Calculated properties

formula	case	theory	remark	result
the reaction Ru(dmbd)(CO)3* → Ru(CO)3* + dmbd* on Ru(0001) precovered with 5.0 O per nm²	1.59 nm² cell, dmbd: 2,3-dimethylbutadiene	harmonic transition-state theory on rev-vdW-DF2	this method missed its lab check on clean surfaces' barriers; the layer rearranges into a higher form than its reference, and a lower one may exist; a lower path may have been missed; only an estimate, as no saddle converged; may be too fast, as any rise to the separated fragments isn't counted; further bonds break past the saddle	lg(k_fwd/s⁻¹) at 200 °C -10.7; lg(k_fwd/s⁻¹) at 300 °C -6.7; lg(k_fwd/s⁻¹) at 400 °C -3.9; log10 γ (reaction probability per gas-phase collision with the surface, no blocking by the layer, 300 °C) -1.0
reaction MoCp2* → Mo(cyclo[CCHCHCHCH])(Cp)* + H* on Mo(321)	-	harmonic transition-state theory on optB88-vdW//rev-vdW-DF2	the same calculation in rev-vdW-DF2 missed its lab check on barriers	lg(k_fwd/s⁻¹) at 200 °C 9.3; lg(k_fwd/s⁻¹) at 300 °C 10.1; lg(k_fwd/s⁻¹) at 400 °C 10.6; log10 of the site-normalized backward rate constant in s⁻¹ at unit coverages, 300 °C 2.8